MgSnMoO₆ (space group P4₂nm, No. 102)
functional: HSE06
calculated smallest valence-to-conduction band separation at the same k-point: 2.50 eV
calculated Eg^SOC: 2.50 eV
calculated SOC-corrected minimum direct gap: 2.50 eV

HgGa₄P₄Se (space group R3m, No. 160)
functional: GW (G₀W₀@r2SCAN)
calculated smallest valence-to-conduction band separation at the same k-point: 1.75 eV
quasiparticle renormalization factor Z at the VBM: 0.77
QP weight at the CBM: 0.79
calculated Eg^SOC: 1.65 eV
calculated SOC-corrected minimum direct gap: 1.65 eV

CsP₂AtO₈ (space group C2/m, No. 12)
functional: HSE06
calculated smallest valence-to-conduction band separation at the same k-point: 4.55 eV
calculated Eg^SOC: 2.84 eV
calculated SOC-corrected minimum direct gap: 2.92 eV

Cs₂CdH₂Br₆ (space group C2/m, No. 12)
functional: HSE06
calculated smallest valence-to-conduction band separation at the same k-point: 3.92 eV
calculated Eg^SOC: 3.80 eV

CaAu2F12 (space group C2)
functional: HSE06
calculated smallest valence-to-conduction band separation at the same k-point: 4.15 eV
calculated Eg^SOC: 4.15 eV
calculated SOC-corrected minimum direct gap: 4.16 eV

Th2PuN5 (space group C2/c)
functional: r²SCAN
calculated smallest valence-to-conduction band separation at the same k-point: 0.88 eV
calculated Eg^SOC: 0.70 eV

Li₄BaAs₂ (space group R3̄m, No. 166)
functional: HSE06
calculated smallest valence-to-conduction band separation at the same k-point: 1.79 eV
calculated Eg^SOC: 1.15 eV

KP4N7 (space group Pmn21)
functional: HSE06
calculated smallest valence-to-conduction band separation at the same k-point: 5.65 eV
calculated Eg^SOC: 5.65 eV